AuGaSSe (space group P63mc)
functional: sX-LDA
calculated band gap Eg: 0.00 eV

SrZnOTe (space group P63mc), +0.75% biaxial strain in the (10-10) plane
functional: r²SCAN
minimum optical phonon frequency ω_min at the Γ point (imaginary modes negative): 40.00 cm-1
one-third of the trace of the high-frequency dielectric tensor: 5.436
n_avg (long-wavelength limit, mean over directions): 2.331

trigonal In3Sn2 (space group P-3m1)
functional: r²SCAN
volume per atom: 29.0 Å³ per atom

rhombohedral Cd3Hg2S5 (space group R3m)
functional: PBEsol+D3
heat of formation: -0.56 eV per atom

hexagonal CaCu3B2 (space group P6/mmm)
functional: SCAN
mean density of states in a window of roughly ±0.2 eV centred on EF: 0.494 states/eV per atom

tetragonal Ta3Li2 (space group I4/mmm)
functional: HISS
calculated band gap Eg: 0.00 eV

monoclinic Nb3CN2 (space group Cm)
functional: r²SCAN
volume per atom: 11.1 Å³ per atom

Mg2CuAlSe4 (space group I-42m), +3% biaxial strain in the (100) plane, other dimensions held
functional: r²SCAN
minimum optical phonon frequency ω_min at the Γ point (imaginary modes negative): 70.22 cm-1

trigonal MoWSe2Te2 (space group P3m1)
functional: PBEsol+DMFT
max. long-lived d moment (PM state): 0.000 μB
max. instantaneous d moment: 1.776 μB

chalcopyrite CdGeAs2 (space group I-42d)
functional: HSE
volume per atom: 25.3 Å³ per atom

tetragonal ScCuAl2 (space group P4/mmm)
functional: HSE
calculated band gap Eg: 0.00 eV

tetragonal BaCa4Cd (space group P4/mmm), +3% biaxial strain in the (001) plane
functional: HSE
remark: doubtful
strain energy Es: 3.841 meV/atom

tetragonal AlBF4 (space group I-42m), on the lattice of GaBF4
functional: DD-RSH-CAM
calculated band gap Eg: 6.83 eV

Ba2ZnSeO6 (space group Fm-3m)
functional: PET-MAD-S 1.6+D3(BJ) (machine-learned potential)
volume per atom: 12.5 Å³ per atom

fluorite-type PtSn2, -1.2% biaxial strain in the (110) plane
functional: HSE
mean density of states in a window of roughly ±0.2 eV centred on EF: 0.270 states/eV per atom
average vF: 10.38 10⁵ m/s
strain energy Es: 2.720 meV/atom
direction-averaged in-plane stress σip (positive for tension): -1.651 GPa

tetragonal NbPd2 (space group I4/mmm)
functional: HSEsol
mean density of states in a window of roughly ±0.2 eV centred on EF: 0.382 states/eV per atom
average vF: 5.286 10⁵ m/s

monoclinic Pd3Ag2Sn (space group P2/m)
functional: r²SCAN
lattice parameter a: 4.285 Å
b-axis length: 3.712 Å
c-axis lattice parameter: 6.592 Å
density: 10.95 g cm⁻³
mean nearest-neighbour (NN) spacing: 2.761 Å
mean Ag–neighbor distance (12 nearest neighbors): 2.873 Å

rhombohedral Ta2V3Fe (space group R-3m)
functional: HSE
B0: 241 GPa

tetragonal YPdZnGa2 (space group I-4m2)
functional: MACE-MPA-0 (machine-learned potential)
c44: 40.41 GPa
Poisson's ratio (Hill): 0.338
isotropic aggregate VP: 3.955 km s⁻¹
polycrystalline shear wave velocity: 1.957 km s⁻¹
elastic Debye temperature θD: 247.0 K

LaLu2Y3Bi6 (space group C2/m)
functional: GGA-PBEsol
B0: 58 GPa

rhombohedral AsSeCl (space group R3m)
functional: rev-vdW-DF2
remark: without LO-TO splitting
highest phonon wavenumber at q = 0 (without LO–TO splitting): 274 cm-1

monoclinic Rb4H2O2BrCl (space group Pm)
functional: GGA-PBEsol
one-third of the trace of the high-frequency dielectric tensor: 2.548
n_avg (long-wavelength limit, mean over directions): 1.596

LaGeN2F (space group Cmcm), -2.4% uniaxial strain along [100]
functional: HSE
d_max from F to its first coordination shell: 3.204 Å
average transverse strain: 0.421 %

orthorhombic Ge2N2O (space group Imm2), +1.6% biaxial strain in the (001) plane, other dimensions held
functional: SCAN0
calculated band gap Eg: 4.83 eV

orthorhombic TiMo3 (space group Cmcm), on the lattice of TiV3
functional: r²SCAN
λep: 0.332
electron mean free path at 300 K: 11.91 nm

Sr2CoZnO2Se2 (space group P3m1)
functional: PBEsol+SOC
remark: not the ground state
magnetic moment: 0.37 μB per atom

rhombohedral Ca4N2HCl (space group R-3m)
functional: HSE
calculated band gap Eg: 3.27 eV

monoclinic In2PbBr2I2 (space group C2/m), +2.4% biaxial strain in the (100) plane
functional: CHGNet 0.3.0 (machine-learned potential)
strain energy Es: 1.349 meV/atom
direction-averaged in-plane stress σip (positive for tension): 0.237 GPa

InAl3Sb4 (space group Cm)
functional: GGA-PBEsol
volume per atom: 30.4 Å³ per atom

Ti3SeS5 (space group R3), on the lattice of Zr3SeS5
functional: r2SCAN+D3(BJ)
minimum optical phonon frequency ω_min at the Γ point (imaginary modes negative): -58.39 cm-1

cubic Ba2RuAlO6 (space group Fm-3m), +4.5% shear strain between [110] and [001]
functional: rev-vdW-DF2
remark: not the ground state
magnetic moment: 0.29 μB per atom

Ti3In2Al (space group P4/mmm)
functional: rMS-RPBEl
mean density of states in a window of roughly ±0.2 eV centred on EF: 0.823 states/eV per atom